Calculated properties

1. a-InGaZnO (In:Ga:Zn = 1:4:1), O atom (bonded to 1 In and 3 Ga; 3.53 Å from the defect) at an O vacancy (charge +2; the missing O was bonded to 1 In, 1 Ga and 1 Zn; nearest metals Ga at 2.4 Å, Zn at 2.6 Å, In at 2.6 Å, Ga at 2.8 Å and Ga at 2.9 Å): r2SCAN meta-GGA (remark: not checked against measurements; a learned potential made the glass; without the cell's charged background, about 0.2 eV higher per unit of positive charge; with the core hole its sign may differ) initial-state O 1s core-level shift (CLS) from the mean O binding energy in the defect-free film 0.02 eV, O 1s BE shift (initial state only, same atom, defective minus pristine) 0.25 eV
2. amorphous In-Zn oxide (In:Zn = 1:3), O atom (bonded to 2 In and 2 Zn; 3.41 Å from the defect) at an O vacancy (charge +2; the missing O was bonded to 1 In and 3 Zn; nearest metals Zn at 2.1 Å, Zn at 2.1 Å, In at 2.5 Å, Zn at 2.8 Å and In at 3.3 Å): r2SCAN meta-GGA (remark: not checked against measurements; a learned potential made the glass; without the cell's charged background, about 0.2 eV higher per unit of positive charge; with the core hole its sign may differ) initial-state O 1s core-level shift (CLS) from the mean O binding energy in the defect-free film -0.15 eV, O 1s BE shift (initial state only, same atom, defective minus pristine) -0.11 eV
3. amorphous In-Ga mixed oxide with a molar In-to-Ga ratio of 1:5, O atom (bonded to 2 In and 2 Ga; 3.84 Å from the defect) at interstitial H (charge -1; as a hydroxyl; nearest metals Ga at 2.2 Å, Ga at 2.3 Å, Ga at 2.3 Å, Ga at 2.6 Å and Ga at 2.7 Å): r2SCAN meta-GGA (remark: not checked against measurements; a learned potential made the glass; metals trap two of the electrons, and in HSE06 such forms are almost never as stable as charge +1; includes a lasting rearrangement of the glass; without the cell's charged background, about 0.2 eV higher per unit of positive charge; with the core hole its sign may differ) initial-state O 1s core-level shift (CLS) from the mean O binding energy in the defect-free film -0.03 eV, O 1s BE shift (initial state only, same atom, defective minus pristine) -0.23 eV
4. amorphous In-Zn mixed oxide with a molar In-to-Zn ratio of 1:5, O atom (bonded to 1 In and 3 Zn; 3.51 Å from the defect) at an O vacancy holding one H (charge +1; as H on metal; the missing O was bonded to 2 In and 1 Zn; nearest metals Zn at 2.0 Å, In at 2.1 Å, In at 2.5 Å, Zn at 2.8 Å and Zn at 3.2 Å): r2SCAN meta-GGA (remark: not checked against measurements; a learned potential made the glass; without the cell's charged background, about 0.2 eV higher per unit of positive charge; with the core hole its sign may differ) initial-state O 1s core-level shift (CLS) from the mean O binding energy in the defect-free film 0.10 eV, O 1s BE shift (initial state only, same atom, defective minus pristine) 0.03 eV
5. amorphous Ga-Zn oxide (Ga:Zn = 5:1), O atom (neighbours Ga at 1.82 Å (which has 4 O), Ga at 1.88 Å (4 O), Zn at 1.99 Å (4 O)), defect-free, quenched sample 3: r2SCAN meta-GGA (remark: not checked against measurements; a learned potential made the glass) initial-state O 1s core-level shift (CLS) from the mean O binding energy in the defect-free film 0.45 eV
6. a-InGaZnO (In:Ga:Zn = 2:1:3), O atom (bonded to 1 In and 2 Zn; 3.14 Å from the defect) at an O vacancy (charge +2; the missing O was bonded to 1 Ga and 3 Zn; nearest metals Zn at 2.2 Å, Ga at 2.2 Å, Zn at 2.2 Å, Zn at 2.6 Å and Ga at 3.2 Å): r2SCAN meta-GGA (remark: not checked against measurements; a learned potential made the glass; includes a lasting rearrangement of the glass; without the cell's charged background, about 0.2 eV higher per unit of positive charge; with the core hole its sign may differ) initial-state O 1s core-level shift (CLS) from the mean O binding energy in the defect-free film -0.19 eV, O 1s BE shift (initial state only, same atom, defective minus pristine) 0.14 eV
7. a-InGaZnO (In:Ga:Zn = 5:1:6), O atom (bonded to 1 Ga and 2 Zn; 3.01 Å from the defect) at interstitial H (charge -1; as a hydroxyl; nearest metals Zn at 2.6 Å, In at 2.7 Å, Ga at 2.8 Å, In at 2.9 Å and In at 2.9 Å): r2SCAN meta-GGA (remark: not checked against measurements; a learned potential made the glass; it may ionize in a larger cell; metals trap two of the electrons, and in HSE06 such forms are almost never as stable as charge +1; without the cell's charged background, about 0.2 eV higher per unit of positive charge; with the core hole its sign may differ) initial-state O 1s core-level shift (CLS) from the mean O binding energy in the defect-free film -0.22 eV, O 1s BE shift (initial state only, same atom, defective minus pristine) -0.08 eV
8. amorphous Ga-Zn mixed oxide with a molar Ga-to-Zn ratio of 2:1, O atom (bonded to 2 Ga and 1 Zn; 3.74 Å from the defect) at interstitial H (charge -1; as a hydroxyl; nearest metals Ga at 2.4 Å, Ga at 2.4 Å, Ga at 2.6 Å, Ga at 2.9 Å and Ga at 3.0 Å): r2SCAN meta-GGA (remark: not checked against measurements; a learned potential made the glass; metals trap two of the electrons; includes a lasting rearrangement of the glass; without the cell's charged background, about 0.2 eV higher per unit of positive charge; with the core hole its sign may differ) initial-state O 1s core-level shift (CLS) from the mean O binding energy in the defect-free film 0.25 eV, O 1s BE shift (initial state only, same atom, defective minus pristine) -0.23 eV
9. amorphous In-Ga-Zn oxide (In:Ga:Zn = 1:3:6), O atom (bonded to 1 Ga and 3 Zn; 3.66 Å from the defect) at interstitial H (charge -1; as H on metal; nearest metals In at 1.8 Å, Zn at 1.9 Å, Zn at 2.5 Å, Zn at 3.0 Å and Zn at 3.0 Å): r2SCAN meta-GGA (remark: not checked against measurements; a learned potential made the glass; usually not the lowest form at this charge; without the cell's charged background, about 0.2 eV higher per unit of positive charge; with the core hole its sign may differ) initial-state O 1s core-level shift (CLS) from the mean O binding energy in the defect-free film 0.36 eV, O 1s BE shift (initial state only, same atom, defective minus pristine) -0.09 eV
10. low-density amorphous structure of InGaZnO4 at 5.24 grams per cubic centimetre, O atom (bonded to 4 In; 3.98 Å from the defect) at an O vacancy with one H 2.5 Å away (charge -1; as H on metal; the missing O was bonded to 2 In and 2 Zn; the metals nearest to the vacant site are In at 1.7 Å, Zn at 1.8 Å, In at 2.1 Å, Zn at 2.3 Å and Ga at 3.4 Å): r2SCAN meta-GGA (remark: not checked against measurements; a learned potential made the glass; it may ionize in a larger cell; metals trap two of the electrons, and in HSE06 such forms are almost never as stable as charge +1; without the cell's charged background, about 0.2 eV higher per unit of positive charge; with the core hole its sign may differ) initial-state O 1s core-level shift (CLS) from the mean O binding energy in the defect-free film -0.44 eV, O 1s BE shift (initial state only, same atom, defective minus pristine) -0.14 eV
11. amorphous Ga-Zn mixed oxide with a molar Ga-to-Zn ratio of 1:2, O atom (bonded to 4 Zn; 3.12 Å from the defect) at an O vacancy holding one H (charge -1; as H on metal; the missing O was bonded to 4 Zn; nearest metals Zn at 1.8 Å, Zn at 1.8 Å, Zn at 2.0 Å, Zn at 2.2 Å and Ga at 3.1 Å): r2SCAN meta-GGA (remark: not checked against measurements; a learned potential made the glass; it may ionize in a larger cell; metals trap two of the electrons, and in HSE06 such forms are almost never as stable as charge +1; without the cell's charged background, about 0.2 eV higher per unit of positive charge; with the core hole its sign may differ) initial-state O 1s core-level shift (CLS) from the mean O binding energy in the defect-free film 0.08 eV, O 1s BE shift (initial state only, same atom, defective minus pristine) -0.04 eV
12. a-InGaZnO (In:Ga:Zn = 1:1:2), O atom (bonded to 1 In and 2 Ga; 2.95 Å from the defect) at an O vacancy with one H 3.4 Å away (charge -1; as H on metal; the missing O was bonded to 1 Ga and 3 Zn; the metals nearest to the vacant site are Zn at 1.5 Å, Ga at 1.6 Å, Zn at 2.8 Å, Zn at 3.3 Å and Zn at 3.4 Å): r2SCAN meta-GGA (remark: not checked against measurements; a learned potential made the glass; metals trap two of the electrons, and in HSE06 such forms are almost never as stable as charge +1; without the cell's charged background, about 0.2 eV higher per unit of positive charge; with the core hole its sign may differ) initial-state O 1s core-level shift (CLS) from the mean O binding energy in the defect-free film 0.51 eV, O 1s BE shift (initial state only, same atom, defective minus pristine) 0.25 eV